Computed values

Within transition-state theory on optB88-vdW//r²SCAN+rVV10, 1-octanethiol adsorbed on amorphous HfO2 with 6.7 OH per nm² (2.39 nm² cell, gas at 10 Pa) (remark: not checked against measurements; one patch of a glass that a learned potential made) is found to have a log10 of the equilibrium fractional coverage by the intact molecule at 250 °C, ignoring reactions of -0.4.
The reaction O-[C3H9Si]* + HfCl4 → O-HfCl3* + [C3H9Si]Cl at a full inhibitor layer of (dimethylamino)trimethylsilane (bound by SiMe3(NMe2) + H* → SiC3H9* + C2H7N; 2.5 per nm²) on α-cristobalite SiO2(101) with 4.9 single silanols per nm² (1.63 nm² cell) was studied in rev-vdW-DF2//r²SCAN+rVV10 (remark: not checked against measurements), where its ETS relative to the separated reactants equals 1.31 eV and its net reaction energy with reactants and products at infinite separation equals -0.18 eV.
Within transition-state theory on rev-vdW-DF2//r²SCAN+rVV10, RuO4 adsorbed on a full inhibitor layer of benzaldehyde (bound by benzaldehyde → benzaldehyde*; 2.2 per nm²) on clean TiN (100) facet (simulation cell cross-section 1.78 nm²) (remark: not checked against measurements; its electronic state is in doubt; with estimated vibrations) is found to have an Arrhenius desorption activation energy of the intact molecule at 250 °C of 5.39 eV, a log10[k_des,mol (s⁻¹)] at 150 °C of -46.4, a log10[k_des,mol (s⁻¹)] at 250 °C of -34.1 and a log10[k_des,mol (s⁻¹)] at 350 °C of -25.8.